Simulation summary

crystal  space group  theory  result
SrCdSbH  No. 156  r²SCAN  E_form -0.66 eV atom⁻¹
AcOBr  No. 129  r²SCAN  magnetization M 0.00 μB/atom
Li2BaGeO4  No. 121  HSE06  theoretical smallest direct band-gap energy Eg,dir 5.73 eV; volumetric mass density 4.61 g/cc
KIr(SO4)2  No. 12  r²SCAN  E_form -1.42 eV atom⁻¹
SrMgTaN3  No. 9  r²SCAN  volumetric mass density 5.88 g/cc; energy relative to competing phases 26 meV atom⁻¹; crystal binding energy relative to isolated atoms 5.62 eV atom⁻¹
Cs3SbO4  No. 62  r2SCAN+rVV10  atomic volume 24.8 Å3/atom
Rh2IrZnAl2  No. 123  r²SCAN  phonon-limited resistivity at 300 K along the most conductive direction (r2SCAN) 2.80 μΩ cm; ratio of the largest to the smallest principal resistivity calculated with r2SCAN 1.35; Ziman resistivity ρe-ph at T = 77 K (r²SCAN) 0.40 μΩ cm; temperature coefficient of the phonon-limited resistivity at 300 K in r2SCAN 0.38 % per K; Drude scattering time τ at 300 K 56.1 fs; plasma energy ħω_p (r2SCAN) 5.34 eV
VFeSb  F-43m  r²SCAN  E_form -0.12 eV atom⁻¹